DFT results

Crystal; Space group; Functional; Lowest optical phonon at the zone centre (negative if imaginary) [cm⁻¹]
Ni2CuAl3; #6; MACE-MPA-0 (machine-learned potential); 111.4